Formula	Symmetry	Case	Theory	Quadrupole coupling eQVzz/h of ¹⁷O [MHz]	Net spin on the atom (in its Voronoi cell) [electrons]
monoclinic HfO2	P21/c	Sn on Hf's site next to Y on Hf's site, charge 0, spin 1/2, about C1 symmetry, nucleus: O with 3 Hf at 2.16 to 2.20 Å and 1 O at 2.23 Å, with the most spin	r2SCAN on HSE06 geometries	-8.63	0.543